Calculated properties

At the r2SCAN meta-GGA level, the UPtGe (101) surface [Imm2] (U-terminated, with U and 2 Pt beneath) shows a work function Φ of 2.86 eV.
According to r2SCAN meta-GGA, the Pd13B2 (-212) surface [P-1] (Pd13B2-terminated, with Pd13B2 beneath) has a work function Φ of 5.05 eV.